DFT results

formula  symmetry  system  functional  remark  result  experimental value
a-Si$_{3}$N$_{4}$ with 4.3 F/nm² and 4.3 NH/nm²  -  reaction MoCl5 → MoCl4* + Cl* (opening one of the surface's Si-N bonds), 1.16 nm² slab cell, gas phase at 10 Pa  transition-state theory on optB88-vdW//r2SCAN+rVV10  r2SCAN+rVV10 missed its lab check on sticking probabilities; its edge-sharing tetrahedra may be unusually reactive; one patch of a glass that a learned potential made; the product can fall back, so it assumes a further step that takes 1 s; the slab has a lower form; with estimated vibrations  log10 of the net rate per site in s⁻¹, ignoring competing reactions (150 °C) -2.1; log10 of the net rate per site in s⁻¹, ignoring competing reactions (250 °C) -4.3; log10 of the net rate per site in s⁻¹, ignoring competing reactions (350 °C) -5.8; log10 of the net rate per site in s⁻¹, ignoring competing reactions (450 °C) -6.9  -
a-SiO$_{2}$ (4.1 OH/nm²)  -  reaction O-[C4H12NSi]* + Ti(NMe2)4 → O-Ti(NMe2)3* + [C4H12NSi]NMe2 (Ti(NMe2)4 = tetrakis(dimethylamido)titanium) at a full inhibitor layer of bis(dimethylamino)dimethylsilane (bound by SiMe2(NMe2)2 + H* → SiC4H12N* + C2H7N; 2.1 per nm²), less one molecule per cell,, 1.45 nm² slab cell, gas phase at 10 Pa  transition-state theory on HSE06-D3(BJ)//r2SCAN+rVV10  not checked against measurements; a higher saddle may lie on the way; an unconfirmed saddle; one patch of a glass that a learned potential made; the reference layer relaxed to a lower form; the slab has a lower form; with estimated vibrations  log10 of the net rate per site in s⁻¹, ignoring competing reactions (150 °C) -14.5; log10 of the net rate per site in s⁻¹, ignoring competing reactions (250 °C) -12.3; log10 of the net rate per site in s⁻¹, ignoring competing reactions (350 °C) -10.8  -
dissociative electron attachment to gas-phase SiCl(NH$_{2}$) producing SiCl⁻ and NH$_{2}$  -  -  CCSD(T)//ωB97X-D3(BJ)  not checked against measurements  thermochemical threshold energy at 0 K 3.26 eV  -
Si–O bond-breaking reaction of the HF$_{2}$⁻ anion with the silylated oxide or low-κ film model cluster Si(CH$_{3}$)$_{3}$-OSi(OH)$_{3}$ in water  -  explicit solvation by 3 further H2O, 1 mol dm⁻³ etchant, by an associative mechanism  ωB97M-V/C-PCM//B3LYP-D4  this method missed its lab check  Gibbs energy barrier at 25 °C (largest rise from the reactants or any minimum reached first) 89.8 kJ/mol; log10 of the Eyring rate per bond in s⁻¹ (25 °C, 1 mol/L of etchant) -2.9  -
clean Rh(111)  -  Zr atom (bonded to 3 N and 5 C) of intact adsorbed ZrCp(NMe2)3, surface concentration Γ = 1.01 nm⁻²  PBEsol ΔSCF on r2SCAN+rVV10 geometries  not checked against measurements; less sure for a transition metal in a compound  core-level Zr 3d5/2 binding-energy shift (relative to Zr bonded to 3 N and 5 C in gaseous ZrCp(NMe2)3, after adding the adsorbate-free surface's work function) 0.43 eV  -
CH$_{3}$NH* → CH$_{3}$* + NH* on Si-terminated PtSi(011) (b < a < c)  -  -  r2SCAN+rVV10//rev-vdW-DF2  not checked against measurements; the surface itself rearranges  reaction energy (each species adsorbed separately) -0.15 eV  -
amorphous indium-gallium oxide (1:2 In:Ga)  -  O atom (bonded to 1 In and 2 Ga at 1.90 to 2.15 Å), defect-free, melt-quenched sample 2  r2SCAN with semicore states  such values missed their lab check; a learned potential made the glass  quadrupole coupling C_Q of ¹⁷O 3.24 MHz  -
rock-salt polymorph of CaO  -  stress-free, space group Fm-3m, pseudocubic axes a ≤ b ≤ c  r2SCAN+rVV10  -  lattice constant a 4.777 Å; lattice constant b 4.777 Å; lattice constant c 4.777 Å; volume per formula unit 27.25 Å³  -
aqueous half-reaction [PtCl2(OH)2(H2O)2] + 2 H⁺ + 2 e⁻ ⇌ [PtCl2(H2O)2] + 2 H2O  -  -  ωB97M-V/SMD//B3LYP-D4 with 12 explicit outer waters  the method's mean absolute error on like measurements is 0.19 V  standard reduction potential vs SHE 1.15 V  -
bare monoclinic HfO2(-111)  -  etch step *Hf + *OH + HBr(g) → *Hf-Br + H2O(g) (HBr turning OH into H2O; once the site has reacted with 1 HBr), 1.31 nm² cell  transition-state theory on rev-vdW-DF2//r2SCAN+rVV10  not checked against measurements; the products lie above the transition state  log10 of the rate of crossing the barrier in s⁻¹ (from the gas at 1 Torr, per free site, 600 °C) 4.0; log10 of the rate constant of crossing the barrier in s⁻¹ (from the adsorbed state, 25 °C) 10.5; log10 of the rate constant of crossing the barrier in s⁻¹ (from the adsorbed state, 250 °C) 11.3; log10 of the rate constant of crossing the barrier in s⁻¹ (from the adsorbed state, 600 °C) 11.7  -
gaseous ZrF4(NMe3)⁺  -  doublet, in loosely held pieces, cation of: tetrafluoro(trimethylamine)zirconium  ωB97X-D3(BJ)  -  shortest Zr-F distance 1.888 Å; Zr-N distance 4.833 Å  -
monoclinic (P21/c) HfO2 with Nd on 6.25% of the cation sites and compensating vacancies on 1.56% of the O sites  -  clamped to the polar phase's (001) plane at +2% biaxial strain, in its own lowest orientation, one quasi-random Hf30Nd2O63 cell  r2SCAN  not checked against measurements  shortest edge of the pseudocubic cell 5.155 Å; middle edge of the pseudocubic cell 5.158 Å; longest edge of the pseudocubic cell 5.380 Å  -
I/Cu(110) with 2.8 I atoms nm⁻² adsorbed on the originally clean surface  -  reaction 1/2 I2(g) → I(surface), 0.72 nm² slab cell  RPBE//r2SCAN+rVV10  r2SCAN+rVV10 missed its lab check  mean reaction energy (from zero up to this coverage) -1.44 eV; mean reaction energy (from 1.4 per nm² up to this coverage) -1.50 eV  -
o-phase Hf$_{0.5}$Zr$_{0.5}$O$_{2}$(100) on an amorphous SiO$_{2}$ layer  -  model's 26 O atoms bonded to one Hf, one Si and one Zr in the amorphous SiO2 in a stack  PBEsol on HSE06 geometries  atoms' shifts narrowly missed their lab check; one small model of the interface; the alloy is an ordered stand-in; includes this model's interface dipole  mean initial-state O 1s binding-energy shift (relative to the mean line inside the orthorhombic Hf0.5Zr0.5O2) 0.01 eV; lowest initial-state O 1s binding-energy shift (relative to the mean line inside the orthorhombic Hf0.5Zr0.5O2) -0.66 eV; highest initial-state O 1s binding-energy shift (relative to the mean line inside the orthorhombic Hf0.5Zr0.5O2) 0.57 eV  -
cubic boron arsenide  F-43m, cubic  interstitial N atom, lowest-energy structure on the migration pathway  HSE06  a rival form or path lies close; not checked against measurements  relaxation volume (charge -1, Fermi level at the valence band top) 11.6 Å³; relaxation volume (charge -1, Fermi level at the conduction band bottom) 12.7 Å³  -
C in place of one Al atom 5.4 Å below the Al-terminated Al3Ti(110) surface  -  C relaxes off the site  BEEF-vdW on rescaled rev-vdW-DF2 geometries  the same calculation in rev-vdW-DF2 missed its lab check on pure metals  substitution energy (C taken from gaseous CH4 minus 2 H2, Al returned to solid Al) 3.69 eV  -
reaction SbH$_{2}$(NCO)(g) + e⁻ → SbH$_{2}$(g) + NCO⁻(g)  -  -  r2SCAN-D4//ωB97X-D3(BJ)  not checked against measurements  thermochemical threshold energy at 0 K -0.30 eV  -
3R-molybdenum(IV) sulfide  -  interstitial F atom  DD-RSH-CAM  a lower state may be missing; this method missed its lab check  transition level above valence band (+1/-1) 0.42 eV; transition level below conduction band (+1/-1) 0.96 eV  -
V_N near the a-Al$_{2}$O$_{3}$/a-Si$_{3}$N$_{4}$ interface  -  d = 0.2 Å from interface 2 into a-Si$_{3}$N$_{4}$, first shell 2 Al / 2 Si  r2SCAN  one site in one model; the same calculation in HSE06 missed its lab check  transition level above valence band of amorphous Si3N4 (0/-1) 1.71 eV  -
O-doped wurtzite Al$_{0.83}$Sc$_{0.17}$N with O on 12.5% of anion sites and charge-compensating vacancies on 4.17% of cation sites  -  fully relaxed, single Al$_{38}$Sc$_{8}$N$_{42}$O$_{6}$ SQS  r2SCAN+rVV10  -  mean Born effective charge of O (perpendicular to c) -2.14 e; mean Born effective charge of O (along c) -2.41 e  -
4H-SiC  P63mc  B on C's site, on the quasi-cubic site of C, net spin 1 μB at charge 0 and 0 μB at charge -1  HSE06  -  transition level above valence band (0/-1) 0.60 eV; transition level below conduction band (0/-1) 2.54 eV  SiC (4H, P63mc): defect level above the valence band 300 meV (for B, acceptor, shallowest level), defect level above the valence band 300 meV (for B, acceptor, shallowest site)
bare Mo(110)  -  MoCl5 adsorbed on a full inhibitor layer of methanesulfonic acid (bound by MeSO3H → CH3SO3* + ½ H2; 5.9 per nm²), less one molecule per cell,, 1.54 nm² cell, gas at 10 Pa  transition-state theory on optB88-vdW//r2SCAN+rVV10  not checked against measurements; each molecule is taken to wait as the bound ion; the adsorbed precursor is ionized, so this holds only at about one per cell; the reference layer relaxed to a lower form; with estimated vibrations  log10 of the equilibrium fractional coverage by the intact molecule, ignoring reactions (400 °C) 0.0  -
amorphous indium-zinc oxide (2:1 In:Zn)  -  O atom (neighbours Zn at 1.93 Å (which has 4 O), In at 2.10 Å (5 O), In at 2.11 Å (4 O); 2.45 Å from the defect) at interstitial H (charge -1; as H on metal; nearest metals Zn at 1.7 Å, In at 2.0 Å, Zn at 2.7 Å, In at 2.8 Å and In at 3.2 Å)  HSE06 ΔSCF on r2SCAN geometries  not checked against measurements; a learned potential made the glass; usually not the lowest form at this charge; without the cell's charged background, about 0.2 eV higher per unit of positive charge  core-level O 1s binding-energy shift (relative to its element's mean in the defect-free film) -0.38 eV  -
2-atom Ag cluster on H-covered Si(100)-(2×1), each dimer atom bearing one H  -  lowest-energy structure found, unreacted with the surface  r2SCAN+rVV10  this method missed its lab check  binding energy per atom against isolated adatoms (positive if bound) 0.40 eV; energy to detach one atom as an isolated adatom 0.80 eV; energy per atom relative to the bulk metal 1.58 eV; binding energy per atom against free atoms (positive if bound) 1.60 eV  -
amorphous oxide with a metal composition of In:Ga:Zn = 2:3:1  -  O atom (bonded to 2 Ga and 1 Zn; 2.83 Å from the defect) at interstitial H (charge -1; as H on metal; nearest metals Ga at 1.6 Å, Zn at 1.7 Å, Ga at 2.5 Å, Ga at 3.0 Å and In at 3.0 Å)  r2SCAN  not checked against measurements; a learned potential made the glass; usually not the lowest form at this charge; includes a lasting rearrangement of the glass; without the cell's charged background, about 0.2 eV higher per unit of positive charge; with the core hole its sign may differ  initial-state O 1s binding-energy shift (relative to its element's mean in the defect-free film) -0.61 eV; initial-state O 1s binding-energy shift (relative to the same atom without the defect) -0.05 eV  -
180° (11-20) wall in R3c-structured LiNbO$_{3}$  -  ferroelectric Y wall, ε$_{11}$ = ε$_{22}$ = +1% (3 ∥ polar axis)  r2SCAN  -  wall width 2ξ of a tanh profile 2.6 Å  -
interstitial O in amorphous In-Ga-Zn oxide (In:Ga:Zn = 3:1:2)  -  at a site where it rests at charge 0 as a peroxide ion, with O bonded to Ga at 1.95 Å, Zn at 2.38 Å, and O bonded to Zn at 1.98 Å, In at 2.40 Å, In at 2.50 Å, Fermi level at the conduction band minimum, against ½O2  DD-PBE0  a learned potential made the glass; not checked against measurements, and a related check on crystals missed; one site in one model  formation energy (charge 0) 0.53 eV  -
amorphous oxide with a metal composition of In:Ga:Zn = 2:2:1  -  O atom (bonded to 1 In and 3 Ga at 1.86 to 2.61 Å), defect-free, melt-quenched sample 6  LAK on r2SCAN geometries  such values missed their lab check; a learned potential made the glass  quadrupole coupling C_Q of ¹⁷O 4.23 MHz  -
am-Ga$_{2}$O$_{3}$  -  Ga atom (bonded to 5 O; 2.99 Å from the defect) at interstitial H (charge +1; as a hydroxyl; nearest metals Ga at 2.4 Å, Ga at 2.5 Å, Ga at 3.0 Å, Ga at 3.3 Å and Ga at 3.4 Å)  r2SCAN  not checked against measurements; a learned potential made the glass; without the cell's charged background, about 0.2 eV higher per unit of positive charge; with the core hole its sign may differ  initial-state Ga 1s binding-energy shift (relative to its element's mean in the defect-free film) -0.17 eV; initial-state Ga 1s binding-energy shift (relative to the same atom without the defect) 0.03 eV  -
gas-phase RhI(CO)$_{2}$⁺ production via e⁻ + RhI(CO)$_{3}$ → RhI(CO)$_{2}$⁺ + CO + 2e⁻  -  -  PBE0-D3(BJ)//ωB97X-D3(BJ)  not checked against measurements  thermochemical threshold energy at 0 K 10.28 eV  -
hydroxylated wurtzite ZnO(0001), with 5.6 bridging OH per nm²  -  surface O atom (bonded to 2 H and Zn; donating 2 H bonds to O; 0.5 Å above the adsorbate-free surface's top heavy atom) beside reacted acetic acid (split into C2H3O2 (on Zn) and H (on O)), coverage 0.92 per nm²  r2SCAN on r2SCAN+rVV10 geometries  the slab has an unscreened polarization field; other products may be lower  Bader charge of O (ground state) -1.34 e; Bader charge of O (with the core hole, counting its charge) -0.86 e  -
a free-standing (001) film of 6 cation layers cut from monoclinic (P21/c) Hf0.5Zr0.5O2  -  Hf and Zr in alternate planes, with 1 × (O replaced by 2 F) on each face per 27 Å² cell  one-shot HSE06 on r2SCAN+rVV10 orbitals and geometries  not checked against measurements  surface energy (mean of both faces, relative to the crystal and free HF and H2O at 0 K) -0.1 J/m2; energy relative to the bulk monoclinic (P21/c) phase and free HF and H2O at 0 K -16.6 meV per cation; energy of the crystal that it was cut from relative to the bulk monoclinic (P21/c) phase 0.1 meV per cation; energy change from the bare film (per O replaced by 2 F, taking up HF and giving off H2O, negative if favorable) -2.662 eV; change in ionisation energy from the bare film (from the bulk band edge, mean of both faces) 0.01 eV  -